the gas-phase ligand exchange BBr3 + SiH3N(CH3)2 → BBr2N(CH3)2 + SiH3Br by ωB97M-V//ωB97X-D3(BJ) (remark: not checked against measurements) => ΔH‡ (298 K, singlet path, vs. separated reactants) -38.2 kJ/mol
gas-phase ligand exchange via proton transfer IrF6 + CH3CH(CH3)OH → Ir(CH3CH(CH3)O)F5 + HF by ωB97M-V//ωB97X-D3(BJ) (remark: this method missed its lab check on activation energies; strong spin-orbit coupling is left out) => quartet-path enthalpy barrier at 298 K measured from the separated reactants 70.6 kJ/mol
gas-phase reaction TiCp(OiPr)3 → TiCp(OH)(OiPr)2 + propene by ωB97M-V//PBE0-D3(BJ) (remark: not checked against measurements) => one-step enthalpy of the transition state relative to the reactants at 298 K 245.1 kJ/mol, Gibbs free energy of activation at 298 K and 1 bar (one step) 246 kJ/mol, Gibbs free energy of activation at 500 K and 1 bar (one step) 245 kJ/mol, Gibbs free energy of activation at 700 K and 1 bar (one step) 245 kJ/mol
reaction Rh(CH2CHCH2)(CO)2(g) + SiH3N(CH3)2(g) → Rh(N(CH3)2)(CO)2(g) + SiH3CH2CHCH2(g) (ligand exchange) by PBE0-D3(BJ)//ωB97X-D3(BJ) (remark: not checked against measurements; the saddle lies below the separated products) => ΔH‡ (298 K, singlet path, vs. separated reactants) 112.7 kJ/mol
the gas-phase reaction CH3C(O)OH + cyclo[OSiH2OSiH2OSiH2OSiH2] → CH3C(O)OSiH2OSiH2OSiH2OSiH2OH, second reactant: a molecular model of a siloxane ring of four Si; surface modeled: silica by PBE0-D3(BJ)//ωB97X-D3(BJ) (remark: not checked against measurements) => ΔH‡ (298 K, singlet path, vs. separated reactants) 38.4 kJ/mol
bimolecular gas-phase exchange TiF4 + SiH(CH3)3 → TiHF3 + SiF(CH3)3 by PW6B95-D3(BJ)//ωB97X-D3(BJ) (remark: not checked against measurements) => ΔH‡ (298 K, singlet path, vs. separated reactants) 82.0 kJ/mol
gas-phase reaction SnCl3(OEt) → SnHCl3 + MeCHO by ωB97M-V//PBE0-D3(BJ) (remark: not checked against measurements) => one-step enthalpy of the transition state relative to the reactants at 298 K 205.2 kJ/mol, Gibbs free energy of activation at 298 K and 1 bar (one step) 206 kJ/mol, Gibbs free energy of activation at 500 K and 1 bar (one step) 206 kJ/mol, Gibbs free energy of activation at 700 K and 1 bar (one step) 206 kJ/mol
gas-phase reaction Zr(nPr)(NMe2)3 → ZrH(NMe2)3 + propene by ωB97M-V//PBE0-D3(BJ) (remark: not checked against measurements) => one-step enthalpy of the transition state relative to the reactants at 298 K 127.6 kJ/mol, Gibbs free energy of activation at 298 K and 1 bar (one step) 131 kJ/mol, Gibbs free energy of activation at 500 K and 1 bar (one step) 132 kJ/mol, Gibbs free energy of activation at 700 K and 1 bar (one step) 134 kJ/mol
gas-phase reaction RhCp(cod) + H2 → RhH(cod) + CpH, cod: 1,5-cyclooctadiene by ωB97M(2)//PBE0-D3(BJ) (remark: not checked against measurements; the saddle lies below the separated products; oxidative addition wasn't searched) => one-step barrier height in enthalpy at 298 K with respect to the free reactants 170.8 kJ/mol
gas-phase reaction Si(OCH3)3(CH2CH2CH3) + Si(O)(OSiH3)3 → Si(OCH3)3(CH2CH2CH2) + Si(OH)(OSiH3)3, second reactant: a molecular model of a non-bridging oxygen, which is an Si-O radical; surface modeled: silica by r²SCAN-D4//ωB97X-D3(BJ) (remark: not checked against measurements) => ΔH‡ (298 K, doublet path, vs. separated reactants) -46.5 kJ/mol
the gas-phase reaction Si(CH3)3(NHSi(CH3)3) + cyclo[OSiH2OSiH2OSiH2OSiH2] → Si(CH3)3(NHSiH2OSiH2OSiH2OSiH2OSi(CH3)3), second reactant: a molecular model of a siloxane ring of four Si; surface modeled: silica by ωB97M-V//ωB97X-D3(BJ) (remark: not checked against measurements) => ΔH‡ (298 K, singlet path, vs. separated reactants) 110.3 kJ/mol
the gas-phase reaction V(OMe)4 + NH3 → V(NH2)(OMe)3 + MeOH by ωB97M-V//PBE0-D3(BJ) (remark: not checked against measurements; the barrier from the reactants' complex may be much higher) => one-step barrier height in enthalpy at 298 K with respect to the free reactants 53.2 kJ/mol, apparent Gibbs free energy barrier of the single step at 298 K and 1 bar, relative to infinitely separated reactants 102 kJ/mol, apparent Gibbs free energy barrier of the single step at 500 K and 1 bar, relative to infinitely separated reactants 133 kJ/mol, apparent Gibbs free energy barrier of the single step at 700 K and 1 bar, relative to infinitely separated reactants 162 kJ/mol
reaction TaF5(g) + SiH3N(CH3)2(g) → Ta(N(CH3)2)F4(g) + SiH3F(g) (ligand exchange) by PBE0-D3(BJ)//ωB97X-D3(BJ) (remark: not checked against measurements) => ΔH‡ (298 K, singlet path, vs. separated reactants) -19.6 kJ/mol
protonolysis reaction WCl6(g) + HCOOH(g) → W(HCOO)Cl5(g) + HCl(g) by r²SCAN-D4//ωB97X-D3(BJ) (remark: the same calculation in ωB97M-V missed its lab check on activation energies; part of the path wasn't followed, so the barrier may be higher) => ΔH‡ (298 K, singlet path, vs. separated reactants) 87.5 kJ/mol
the gas-phase reaction TeHEt → Te + C2H6 by ωB97M(2)//PBE0-D3(BJ) (remark: not checked against measurements; the products need a change of spin) => one-step enthalpy of the transition state relative to the reactants at 298 K 161.1 kJ/mol
gas-phase reaction Ru(EtCp)(dmpd) + HF → Ru(EtCp)F + Hdmpd, dmpd: 2,4-dimethylpentadienyl by ωB97M-V//PBE0-D3(BJ) (remark: not checked against measurements; the saddle lies below the separated products; the barrier from the reactants' complex may be much higher) => one-step barrier height in enthalpy at 298 K with respect to the free reactants 71.5 kJ/mol, apparent Gibbs free energy barrier of the single step at 298 K and 1 bar, relative to infinitely separated reactants 114 kJ/mol, apparent Gibbs free energy barrier of the single step at 500 K and 1 bar, relative to infinitely separated reactants 144 kJ/mol, apparent Gibbs free energy barrier of the single step at 700 K and 1 bar, relative to infinitely separated reactants 174 kJ/mol
gas-phase protolysis Rh(Me-amd)(CO)2 + CH3OH → Rh(CH3O)(CO)2 + HMe-amd, HMe-amd: N,N'-dimethylacetamidine, Me-amd: N,N'-dimethylacetamidinate by PBE0-D3(BJ)//ωB97X-D3(BJ) (remark: the same calculation in ωB97M-V missed its lab check on activation energies; the saddle lies below the separated products) => ΔH‡ (298 K, singlet path, vs. separated reactants) 16.8 kJ/mol
gas-phase reaction Te(iPr)2 + HF → Te(iPr)F + C3H8 by PBE0-D3(BJ) (remark: not checked against measurements; the barrier from the reactants' complex may be much higher) => one-step barrier height in enthalpy at 298 K with respect to the free reactants 200.3 kJ/mol, ΔS_act at 298 K, 1 bar (one step, reactants at infinite separation) -128 J/(mol K)
the gas-phase reaction BiH2Cl → BiH + HCl by ωB97M-V (remark: not checked against measurements; the products need a change of spin) => one-step enthalpy of the transition state relative to the reactants at 298 K 143.3 kJ/mol, Gibbs free energy of activation at 298 K and 1 bar (one step) 141 kJ/mol, Gibbs free energy of activation at 500 K and 1 bar (one step) 140 kJ/mol, Gibbs free energy of activation at 700 K and 1 bar (one step) 139 kJ/mol, one-step entropy change on activation at 298 K and 1 bar 8 J/(mol K)
the gas-phase reaction Al(Me-amd)(C2H5)2 → AlH(Me-amd)(C2H5) + C2H4, Me-amd: N,N'-dimethylacetamidinate by r²SCAN+rVV10//PBE0-D3(BJ) (remark: the same calculation in ωB97M-V missed its lab check on main-group barriers) => Eyring activation enthalpy at 298 K (single step) 185.2 kJ/mol
gas-phase reaction cyclo[CHCHCHCHCHCHCHCH] → cyclo[CCHCHCCHCHCHCH] + H2 by CCSD(T)//PBE0-D3(BJ) (remark: the same calculation in ωB97M-V missed its lab check on main-group barriers) => Eyring activation enthalpy at 298 K (single step) 458.6 kJ/mol
gas-phase reaction Mg(NHMe)2 → MgH(NHMe) + HN=CH2 by CCSD(T)//PBE0-D3(BJ) (remark: not checked against measurements; the saddle lies below the separated products) => one-step enthalpy of the transition state relative to the reactants at 298 K 134.7 kJ/mol
gas-phase reaction Zr(iBu)4 → ZrH(iBu)3 + Me2C=CH2 by r²SCAN-D4//PBE0-D3(BJ) (remark: not checked against measurements; the saddle lies below the separated products) => one-step enthalpy of the transition state relative to the reactants at 298 K 92.2 kJ/mol
the gas-phase reaction AlCl2(NMe2) → AlHCl2 + MeN=CH2 by r²SCAN-D4//PBE0-D3(BJ) (remark: not checked against measurements; the saddle lies below the separated products) => one-step enthalpy of the transition state relative to the reactants at 298 K 148.6 kJ/mol
abstraction reaction SiBr4 + H → SiBr3 + HBr in the gas phase by CCSD(T)//ωB97X-D3(BJ) (remark: the same calculation in ωB97M-V missed its lab check on activation energies; its basis overbinds saddles with such heavy atoms, so the barrier is probably too low) => ΔH‡ (298 K, doublet path, vs. separated reactants) 44.6 kJ/mol
the gas-phase reaction Si(OCH3)3(CH2CH2CH3) + cyclo[OSiH2OSiH2] → Si(OCH3)2(CH2CH2CH3)(OSiH2OSiH2OCH3), second reactant: a molecular model of a siloxane ring of two Si; surface modeled: silica by ωB97M-V//ωB97X-D3(BJ) (remark: not checked against measurements) => ΔH‡ (298 K, singlet path, vs. separated reactants) -8.1 kJ/mol
the gas-phase reaction SnMe4 + NH3 → SnMe3(NH2) + CH4 by PBE0-D3(BJ) (remark: not checked against measurements; the barrier from the reactants' complex may be much higher) => one-step barrier height in enthalpy at 298 K with respect to the free reactants 160.8 kJ/mol, ΔS_act at 298 K, 1 bar (one step, reactants at infinite separation) -133 J/(mol K)
gas-phase reaction SiMe3(NMe2) + HF → SiMe2F(NMe2) + CH4 by ωB97M(2)//PBE0-D3(BJ) (remark: not checked against measurements; the barrier from the reactants' complex may be much higher) => one-step barrier height in enthalpy at 298 K with respect to the free reactants 129.4 kJ/mol
abstraction reaction ReCl5 + H → ReCl4 + HCl in the gas phase by PW6B95-D3(BJ)//ωB97X-D3(BJ) (remark: the same calculation in ωB97M-V missed its lab check on activation energies; strong spin-orbit coupling is left out) => quartet-path enthalpy barrier at 298 K measured from the separated reactants 23.3 kJ/mol
gas-phase reaction MoO2Br2 + NH3 → MoO2Br(NH2) + HBr by ωB97M-V//PBE0-D3(BJ) (remark: not checked against measurements; the barrier from the reactants' complex may be much higher) => one-step barrier height in enthalpy at 298 K with respect to the free reactants 75.9 kJ/mol, apparent Gibbs free energy barrier of the single step at 298 K and 1 bar, relative to infinitely separated reactants 117 kJ/mol, apparent Gibbs free energy barrier of the single step at 500 K and 1 bar, relative to infinitely separated reactants 147 kJ/mol, apparent Gibbs free energy barrier of the single step at 700 K and 1 bar, relative to infinitely separated reactants 176 kJ/mol
gas-phase reaction PH2F → PH + HF by ωB97M(2)//PBE0-D3(BJ) (remark: not checked against measurements; the program warned about an electronic state; the products need a change of spin) => one-step enthalpy of the transition state relative to the reactants at 298 K 309.8 kJ/mol
gas-phase reaction AlH2(iPr-amd) → AlH2(CH3) + CH3CH(CH3)NCNCH(CH3)CH3, iPr-amd: N,N'-diisopropylacetamidinate by CCSD(T)//PBE0-D3(BJ) (remark: the same calculation in ωB97M-V missed its lab check on main-group barriers; the saddle lies below the separated products; a bond opens before this saddle, over an unknown barrier) => Eyring activation enthalpy at 298 K (single step) 252.0 kJ/mol